NiSi64 [R-3m], point defect Ru(Si) | the study of a defect (r2SCAN, against HSE06's band edges) | defect's formation energy in mid-gap, under the growth that favours it 2.33 eV
CsCl-type LiPd, (110) facet | DFT (r2SCAN) | work function 3.9 eV
Cu16Fe7MgSe32Sn8 [I-42m] | DFT (r2SCAN) | calculated band gap 0.3 eV
CaKP [P4/nmm] | DFT (r2SCAN) | volume 31 Å³/atom
stannite CdCu2Se4Sn [I-42m] | r2SCAN+rVV10 | bulk modulus 64 GPa
Cu2Te3Tl [Cc] | r2SCAN+rVV10 | net moment 0.0 μB/atom
Rb3Ca2F7 [I4/mmm] | DFT (r2SCAN) | volume 19 Å³/atom
LaNi4Si [Cmmm], point defect H(i) | DFT (r2SCAN) | binding energy of one added H atom 0.22 eV | volume that one added H atom takes up 3.5 Å³ | change of the cell's net moment with one H atom added 0.00 μB
La2O4Sr [Fd-3m] | r2SCAN+rVV10 | density-of-states mass of the electrons 0.51 mₑ | density-of-states mass of the holes 8.70 mₑ | electrons' least distance to the next band, among the states near their edge 0.12 eV | electron mass in the lightest direction 0.52 mₑ | electron mass in the heaviest direction 0.52 mₑ | distance from the electrons' edge to the other spin's 0.00 eV
PdSb3Zr2 [P-4m2], (112) facet | DFT (LDA) | work function 4.6 eV
BiMn8O48Te8Y7 [P-1] | r2SCAN+U (remark: the magnetic order is undecided) | net moment 0.0 μB/atom
TiOsGe [Ima2] | DFT (r2SCAN) | density 11.49 g/cm³ | energy above competing phases -39 meV/atom | cohesive energy 6.14 eV/atom | states at Fermi level 0.27 per eV per atom
Sr4BiOsV6O22 [P1] | DFT (r2SCAN) | energy of formation -2.6 eV/atom
Gd7Pt2Te2 [Imm2] | r2SCAN+rVV10 | volume 28 Å³/atom
SSb2Te2 [R-3m] | r2SCAN+rVV10 | volume 30 Å³/atom
GeRhTe [Pbca] | DFT (r2SCAN) | volume 20 Å³/atom
BiRh2Y5 [I4/mcm] | r2SCAN+rVV10 | energy of formation -0.8 eV/atom
Pb2SeBr2 [P-3m1], (0001) surface | r2SCAN+rVV10 | ionization energy 6.5 eV
Mn2VAl [Fm-3m] | DFT (r2SCAN) | volume 14 Å³/atom
HgMgSe2 [I-42d] | hybrid DFT (HSE06) | calculated band gap 1.6 eV
MnOs3 [Pmmm] | DFT (r2SCAN) | volume 14 Å³/atom
NiZn4Zr [Pmma], (001) facet | RPBE (remark: on the Ni side of (001), C next to Ni and Zr, O to Zr) | barrier to splitting adsorbed CO2 in RPBE 0.91 eV | transition-state energy for splitting CO2 in RPBE -0.30 eV
Pd5Pt5Ti2 [C2/m] | DFT (r2SCAN) | volume 15 Å³/atom
CuGeZr4 [I422] | a search for other structures (r2SCAN, from learned potentials' guesses) | height above the crystal of the lowest other structure that a search finds 7 meV per atom